First-principles data

crystal; symmetry; system; functional; remark; result; experiment
B2 NiAl; -; -; DFT-PBEsol; -; a 2.863 angstrom; a = 2.88 Å (B2, kappa-iii precipitate in cast nickel-aluminium bronze)
monoclinic ordered Cd0.8Zn0.2Se0.2Te0.8; No. 8; substitutional Al on the Cd site (site 3 of 4), Al doping level: 8.33%; DFT-r2SCAN; -; "a 14.87 angstrom; lattice constant b 4.526 angstrom; c lattice constant 11.04 angstrom; average distance from the impurity site to the 4 nearest atoms 2.662 angstrom; atomic volume change ΔΩ/Ω0 0.120 %"; -
tetragonal ordered HgSe0.125Te0.875; No. 111; substitutional Bi on the Te site (site 2 of 4), site fraction 1/14; DFT-r2SCAN; -; "a 6.491 angstrom; c lattice constant 13.22 angstrom; average distance from the impurity site to the 4 nearest atoms 2.825 angstrom; atomic volume change ΔΩ/Ω0 0.270 %"; -
LaPdCuSn2; Cmme; Co substituting for Pd, 1 in 6; DFT-r2SCAN; -; "a 6.378 angstrom; lattice constant b 6.388 angstrom; c lattice constant 10.74 angstrom; average distance from the impurity site to the 5 nearest atoms 2.524 angstrom; atomic volume change ΔΩ/Ω0 -1.219 %"; -
trigonal KNiRhCl6; No. 149; -; DFT-PBEsol; -; "a 6.069 angstrom; c lattice constant 7.016 angstrom"; -
hexagonal RhB; No. 194; -; DFT-r2SCAN; -; "a 3.364 angstrom; c lattice constant 4.130 angstrom"; a = 3.309, c = 4.224 Å (hexagonal)
tetragonal ordered GaP0.25As0.5Sb0.25; No. 111; substitutional Se on the As site, site fraction 1/8; DFT-r2SCAN; -; "a 5.761 angstrom; c lattice constant 5.747 angstrom; average distance from the impurity site to the 4 nearest atoms 2.586 angstrom; atomic volume change ΔΩ/Ω0 1.312 %"; -
tetragonal BeCu2Br4; No. 121; -; DFT-r2SCAN; -; "a 5.669 angstrom; c lattice constant 10.37 angstrom"; -
trigonal In3PSb2; No. 164; substitutional Ge on the P site, site fraction 1/4; DFT-r2SCAN; -; "a 4.108 angstrom; c lattice constant 10.62 angstrom; average distance from the impurity site to the 6 nearest atoms 2.837 angstrom; atomic volume change ΔΩ/Ω0 0.906 %"; -
orthorhombic Al10Ge2O19; No. 36; substitutional F on the O site (site 15 of 15), site fraction 1/38; DFT-HSE06; -; "a 5.850 angstrom; lattice constant b 30.88 angstrom; c lattice constant 7.757 angstrom; average distance from the impurity site to the 3 nearest atoms 2.021 angstrom; atomic volume change ΔΩ/Ω0 1.098 %"; -
cubic Zr3Ag; No. 223; substitutional Pd on the Ag site, Pd doping level: 12.5%; DFT-r2SCAN; -; "a 5.539 angstrom; average distance from the impurity site to the 12 nearest atoms 3.068 angstrom; atomic volume change ΔΩ/Ω0 -0.431 %"; -
monoclinic SnZnS2; No. 8; -; HSE06+D3; -; "a 10.75 angstrom; lattice constant b 3.801 angstrom; c lattice constant 4.753 angstrom; crystal density 4.491 g/cm³; average distance from each atom to its closest neighbor 2.400 angstrom; conventional-cell β 109.1 °"; -
rhombohedral LiLa2FeO6; No. 148; substitutional Lu on the La site, site fraction 1/8; DFT-HSE06; not the ground state; "a 5.447 angstrom; c lattice constant 13.02 angstrom; average distance from the impurity site to the 9 nearest atoms 2.555 angstrom; atomic volume change ΔΩ/Ω0 -0.269 %"; -
Zr3TaMn8; Cm; -; DFT-PBEsol; -; "a 8.420 angstrom; lattice constant b 4.864 angstrom; c lattice constant 8.425 angstrom"; -
hexagonal LiSrP; No. 187; -; DFT-r2SCAN; -; "a 4.283 angstrom; c lattice constant 4.249 angstrom; crystal density 3.088 g/cm³; average distance from each atom to its closest neighbor 2.735 angstrom; smallest interatomic separation 2.473 angstrom"; -
tetragonal ordered Mg0.25Cd0.25Zn0.5O; No. 82; -; DFT-HSE06; -; "a 4.698 angstrom; c lattice constant 9.323 angstrom"; -